Within r2SCAN+rVV10 on a learned potential's paths, V_Ba migration in BaIn2P2 (space group P21/m) (ion charge: 2, path: the easiest) is found to have an E_mig of 1.21 eV.

The (013) surface of SrAu2P4 (space group Fddd) (terminated by half a layer of SrAu2, with P beneath, from the bulk band edges) was studied in HSE06, where its CBM depth below vacuum equals 3.81 eV.

F on O's site in K2TeO3 (space group P-3) was studied in r2SCAN with HSE06 band edges, where its 0–0 transition energy for hole capture starting from charge state -1 equals 2.92 eV, its reorganization energy for hole capture by the q = -1 defect equals 0.78 eV, its mean phonon energy Eph for capture of a hole by the -1 charge state equals 52 meV, its classical energy barrier for hole capture by multiphonon emission at charge -1 equals 1.46 eV, its emission peak energy for radiative hole capture in charge state -1 equals 2.14 eV and its 300 K emission peak width (FWHM) for capture of a VBM hole by the -1 charge state equals 0.54 eV.

A native Sc interstitial in Au3ScO6 (space group P-1) was studied in r2SCAN with HSE06 band edges (remark: further charges may be stable), where its trap level Et − Ev (3+/1+) equals 1.18 eV and its trap depth Ec − Et (3+/1+) equals 1.36 eV.

The (101) surface of CaNi2Ge2 (space group I4/mmm) (ending in Ca over Ni and, on the other side, ending in Ni over Ge) was studied in r2SCAN, where its mean E_surf equals 1.33 J m⁻² and its mean tensile surface stress averaged over in-plane directions equals 0.5 N/m.

Within PBE0, the Ge–La complex (Ge_Al–La_Al) in alpha-Al2O3 (space group R-3c) is found to have a pairing energy for (Ge_Al–La_Al)[3+] from Ge_Al[1+] + La_Al[2+] (positive if bound) of -0.29 eV, a pairing energy for (Ge_Al–La_Al)[2+] from Ge_Al[1+] + La_Al[1+] (positive if bound) of 0.01 eV, a pairing energy for (Ge_Al–La_Al)[1+] from Ge_Al[1+] + La_Al[0] (positive if bound) of 0.32 eV and a pairing energy for (Ge_Al–La_Al)[1-] from Ge_Al[1-] + La_Al[0] (positive if bound) of 0.27 eV.

Within r2SCAN, the (11-20) surface of ZnAlPS (space group R3m) (ZnAlPS-terminated, with ZnAlPS beneath, from the bulk band edges) is found to have an ionisation energy of 6.02 eV.

Within r2SCAN, the (010) surface of Ag2AlF6 (space group P21/c) (terminated by half a layer of F, with F, F, Ag, Al, Ag, F, F, 2 F and F beneath) is found to have a scalar surface stress ½ Tr f (positive if tensile) of -0.2 N/m.

The Si vacancy in Ga2SiSe (space group I-42d) was studied in r2SCAN with HSE06 band edges (remark: further charges may be stable), where its unpaired electron number in the q = +2 state equals 0.00, its unpaired electron number in the q = +1 state equals 1, its unpaired electron number in the q = 0 state equals 0.00, its unpaired electron number in the q = -1 state equals 1 and its unpaired electron number in the q = -2 state equals 0.00.

The S vacancy in W2SeS3 (space group Pm) (1b position, fractional coordinates 0.33, 0.5, 0.24) was studied in r2SCAN+rVV10 with HSE06 band edges, where its 0–0 transition energy for hole capture starting from charge state -1 equals 1.02 eV, its reorganization energy for hole capture by the q = -1 defect equals 0.10 eV, its mean phonon energy Eph for capture of a hole by the -1 charge state equals 20 meV, its lower bound on the Huang–Rhys factor S for hole capture in charge state -1 equals 4.9, its classical energy barrier for hole capture by multiphonon emission at charge -1 equals 2.16 eV and its emission peak energy for radiative hole capture in charge state -1 equals 0.92 eV.

Within r2SCAN with HSE06 band edges, an interstitial H atom in cristobalite-type BPO4 (defect formation energy minimized over growth conditions) is found to have an E_form at the VBM (q = +1) of -2.34 eV, an E_form at the VBM (q = 0) of 3.54 eV and an E_form at the VBM (q = -1) of 8.44 eV.

Within DD-RSH-CAM, the Na vacancy in NaY(PO4)F (space group C2/m) (remark: further charges may be stable) is found to have an acceptor ionization energy (0/1-) of 2.41 eV and a trap depth Ec − Et (0/1-) of 7.57 eV.